Computed values

Compound; System; Method; Remark; Core-level O 1s binding-energy shift (relative to the mean line inside the amorphous HfO2 without the defect) [eV]
(001)Ge/HfO2 structure; "O atom (bonded to 3 Hf at 2.05 to 2.20 Å; 3.4 Å from the defect's centre; 1.9 Å into the amorphous HfO2 from the interface) at a Ge dangling bond (backed by three Ge) (charge -1; 0.2 Å into the Ge from the interface) in a stack"; HSE06 ΔSCF; "atoms' shifts narrowly missed their lab check; one small model of the interface; includes a wider rearrangement of the stack"; -0.78